Simulation summary

Crystal	Symmetry	Case	Functional	Remark	Result
slab of Ge(110) whose top-layer atoms are each capped with one F	-	etch step (*Ge)GeF3 + HF(g) → *GeH + GeF4(g) (HF breaking the last Ge-Ge back bond; once the site has reacted with 2 F2), 1.36 nm² cell	RPBE//r²SCAN+rVV10	r2SCAN+rVV10 missed its lab check on barriers; may include the relief of strain in an etched pit; other bonds change too	reverse barrier (from the adsorbed products) 3.20 eV
cubic scandium oxide	Ia-3, cubic	interstitial tungsten atom (W_i)	r²SCAN with HSE06 band edges	a lower state may be missing; an unsure finite-size correction; a charge may not be stable; such peaks were too low in GaN	emission peak if radiative (electron capture at charge +3) 2.22 eV